Calculated properties

Calculations on NiPSe3 (C2/m) (+3.6% biaxial strain in the (001) plane) with r2SCAN+SOC (remark: not the ground state) yield a magnetic moment per atom of 0.40 μB per atom.